Computed values

M'-type LuTaO₄ by r²SCAN -> smallest separation between any tantalum atom and another atom 1.874 angstrom